DFT results

With r2SCAN, we obtain for tetragonal Ta3Pt4 [I4/mmm, #139] a D_calc of 19.08 g/cm^3, a decomposition energy ΔE_d (compound minus competing phases) of 9 meV/atom, an atomization energy per atom of 7.35 eV/atom and a DOS(E_F) of 0.41 per eV per atom. With r2SCAN, we obtain for CsCuHfTe3 [Cmcm] a D_calc of 6.43 g/cm^3, a decomposition energy ΔE_d (compound minus competing phases) of -15 meV/atom and an atomization energy per atom of 3.89 eV/atom. Calculations on tetragonal ZrTaN2 [P4/mmm, #123] with r2SCAN yield a D_calc of 11.05 g/cm^3, a decomposition energy ΔE_d (compound minus competing phases) of 219 meV/atom, an atomization energy per atom of 7.22 eV/atom and a DOS(E_F) of 0.39 per eV per atom. Calculations on cubic Sr6Mg23 [Fm-3m, #225] with r2SCAN yield a D_calc of 2.18 g/cm^3, a decomposition energy ΔE_d (compound minus competing phases) of -4 meV/atom, an atomization energy per atom of 1.81 eV/atom and a DOS(E_F) of 0.64 per eV per atom. With r2SCAN, we obtain for monoclinic Mg2Ag5 [C2/c, #15] a D_calc of 7.94 g/cm^3, a decomposition energy ΔE_d (compound minus competing phases) of 23 meV/atom, an atomization energy per atom of 2.66 eV/atom and a DOS(E_F) of 0.27 per eV per atom. Calculations on corundum-type Mg4Ta2O9 [P-3c1] with r2SCAN yield a D_calc of 6.20 g/cm^3, a decomposition energy ΔE_d (compound minus competing phases) of -24 meV/atom and an atomization energy per atom of 6.32 eV/atom. Calculations on triclinic Li3Ti2V3O10 [P-1, #2] with r2SCAN+U yield a D_calc of 3.91 g/cm^3 and a decomposition energy ΔE_d (compound minus competing phases) of 45 meV/atom. With r2SCAN+rVV10, we obtain for rhombohedral CsTlO2 [R-3m, #166] a D_calc of 8.52 g/cm^3, a decomposition energy ΔE_d (compound minus competing phases) of 5 meV/atom and an atomization energy per atom of 3.35 eV/atom. Calculations on Zr3SnO8 [P-1] with r2SCAN yield a D_calc of 6.07 g/cm^3, a decomposition energy ΔE_d (compound minus competing phases) of 41 meV/atom and an atomization energy per atom of 6.82 eV/atom. With r2SCAN+rVV10, we obtain for rock-salt mercury polonide a D_calc of 11.41 g/cm^3, a decomposition energy ΔE_d (compound minus competing phases) of 56 meV/atom, an atomization energy per atom of 1.58 eV/atom and a DOS(E_F) of 0.60 per eV per atom. In experiments on it, the density is 11.1 g/cm³ (halite type). Calculations on tetragonal Ba2ScO4 [I4/mmm, #139] with r2SCAN yield a D_calc of 5.48 g/cm^3, a decomposition energy ΔE_d (compound minus competing phases) of 57 meV/atom, an atomization energy per atom of 5.78 eV/atom and a DOS(E_F) of 0.62 per eV per atom. Calculations on orthorhombic PrGaSi [Cmcm, #63] with r2SCAN yield a D_calc of 5.39 g/cm^3, a decomposition energy ΔE_d (compound minus competing phases) of 313 meV/atom and a DOS(E_F) of 0.29 per eV per atom.